Computed values

Co3Ag in No. 187 / MACE-MPA-0 (machine-learned potential) / bulk modulus K 153 GPa
Zr2NiCu in No. 11 / PBEsol / bulk modulus K 135 GPa
CsRb3Cd2Sn2Te8 in No. 16 / PET-MAD-S 1.6+D3(BJ) (machine-learned potential) / bulk modulus K 20 GPa
Ca3PClI2 in No. 123 / PBEsol+D3(BJ) / bulk modulus K 40 GPa
La4Al2O in I4/mmm / SevenNet-0 (machine-learned potential) / bulk modulus K 57 GPa
LaFeIrSi2 in I-4m2 / PET-OMat-S (machine-learned potential) / bulk modulus K 124 GPa
In2AlGa2P3S3 in No. 25 / PBEsol / bulk modulus K 47 GPa
FePdSb4 in No. 14 / PET-OMat-S (machine-learned potential) / bulk modulus K 76 GPa
MgLuNO in No. 123 / HSE06 / bulk modulus K 169 GPa
SrAuAg in Pnma / PBEsol / bulk modulus K 61 GPa
Cd3In2O6 in R3m / MACE-MPA-0 (machine-learned potential) / bulk modulus K 113 GPa
Al2InSb3 in No. 36 / PET-OMAD-S+D3(BJ) (machine-learned potential) / bulk modulus K 52 GPa
TiAuZn2 in No. 216 / PET-OMat-S (machine-learned potential) / bulk modulus K 114 GPa
KV2Br2Cl4 in No. 5 / SevenNet-0 (machine-learned potential) / bulk modulus K 15 GPa
Zr4Zn2S in C2/m / PBEsol / bulk modulus K 121 GPa
Ag2ZnAsSe3S in No. 1 / PET-MAD-S 1.6 (machine-learned potential) / bulk modulus K 50 GPa